{"compound": "Ga2AuCuSe4", "space_group": "I-4", "method": "r²SCAN", "E_f [eV/atom]": -0.5}
{"compound": "ordered CuTa0.5Nb0.5S3", "space_group": "Pmc21", "system": "-0.8% uniaxial strain along [010]", "method": "GGA-PBE", "unit-cell edge length a [angstrom]": 3.520, "unit-cell edge length b [angstrom]": 11.89, "c lattice constant [angstrom]": 9.654, "mass density [g/cc]": 4.878, "average nearest-neighbor distance [angstrom]": 2.291, "d_min(Ta–first shell) [angstrom]": 2.298}
{"compound": "WTe2", "system": "2D form, -0.5% biaxial strain in its plane", "method": "HSEsol", "remark": "doubtful: the step to a band edge, which was taken from another method's bands, may not hold here", "theoretical E_g [eV]": 1.7}
{"compound": "Al2GaP3", "space_group": "P3m1", "method": "GGA-PBEsol", "theoretical E_g [eV]": 1.4}
{"compound": "ordered Sr0.5Ca0.5Zr0.5Ti0.5O3", "space_group": "P-421m", "method": "LDA", "V/N [Å³ per atom]": 12}
{"compound": "ordered In0.5Ga0.25Al0.25N", "space_group": "P3m1", "system": "+1% biaxial strain in the (0001) plane", "method": "MS2", "hole effective mass (harmonic mean over directions) [m0]": 0.280}
{"compound": "PbCdO2", "system": "2D form, -1% biaxial strain in its plane", "method": "HSE03", "remark": "doubtful", "E_vac − E_CBM [eV]": 2.4}
{"compound": "Sr3O2Se", "space_group": "P-3m1", "method": "GGA-PBEsol", "elastic stiffness constant C13 [GPa]": 43.86, "elastic stiffness constant C33 [GPa]": 123.4, "elastic stiffness constant C44 [GPa]": 51.43, "Poisson's ratio (Voigt–Reuss–Hill average)": 0.249, "v_L (polycrystal) [km/s]": 5.026, "shear sound speed (polycrystalline) [km/s]": 2.907}
{"compound": "rock-salt AgCl", "space_group": "Fm-3m", "system": "-1.5% uniaxial strain along [110]", "measured": "unstrained AgCl (Fm-3m): band gap 3.2 eV (indirect)", "method": "LDA", "theoretical E_g [eV]": 0.6}
{"compound": "In2AlGa3N6", "space_group": "P31m", "method": "HSE06@PBE", "theoretical E_g [eV]": 2.4}
{"compound": "InScO3", "space_group": "R3c", "system": "at 10 GPa", "method": "GGA-PBEsol", "effective mass of electrons [m0]": 0.40}
{"compound": "Al2LuScO6", "space_group": "P21/c", "method": "SevenNet-l3i5 (machine-learned potential)", "E_f [eV/atom]": -3.1}